## Mg-Nb-Bi compound Mg14NbBi in No. 187, neutral magnesium vacancy (VMg) (next to 10 Mg and 2 Nb), 48-atom host supercell, chemical potentials taken from the elemental phases
PBEsol results
energy of formation: 1.33 eV

## yttrium sulfide (Y5S6) in No. 12, neutral yttrium vacancy (VY) (site 3 of 3), 33-atom cell, S-rich growth conditions
PBEsol results
energy of formation: -2.08 eV

## NaLaCoWO6 in No. 11, neutral sodium vacancy (VNa), 40-atom host supercell, chemical potentials taken from the elemental phases
PBEsol results
energy of formation: 2.28 eV

## Mg-La-Cu compound MgLa2Cu2 in No. 127, neutral copper vacancy (VCu), 30-atom host supercell, chemical potentials taken from the elemental phases
PET-OMAD-S (machine-learned potential) results
remark: doubtful: it relaxed to a cell whose proportions differ from the given one's by over 8%
energy of formation: 0.11 eV

## Fe-Ir compound Fe3Ir in No. 225, neutral iron antisite on the iridium site (FeIr), 32-atom cell, Ir-rich growth conditions
PBEsol results
energy of formation: -0.20 eV

## Ru3GeSi2 in No. 123, neutral ruthenium antisite on the silicon site (RuSi), 24-atom host supercell, chemical potentials taken from the elemental phases
optB86b-vdW results
remark: doubtful: it includes the strain energy of another functional's geometry
energy of formation: 2.75 eV

## chromium gold selenide (CrAuSe4) in No. 10, neutral gold vacancy (VAu), 24-atom host supercell, chemical potentials taken from the elemental phases
BEEF-vdW results
remark: doubtful: it includes the strain energy of another functional's geometry
energy of formation: 1.25 eV

## La-Sn compound La4Sn3 in No. 220, neutral carbon interstitial (C_i), 28-atom cell, Sn-rich growth conditions
LDA results
remark: doubtful: it includes the strain energy of another functional's geometry
energy of formation: 1.93 eV